First-principles data

- ScIrCu6 (Fm-3m): r2SCAN meta-GGA density 9.951 g/cm³, mean distance to the nearest neighbour 2.632 Å, lattice constant a 7.446 Å, mean distance from the Cu site to its 12 nearest neighbours 2.632 Å
- LaZn2Al2 (P4/mmm): r2SCAN meta-GGA formation energy -0.47 eV per atom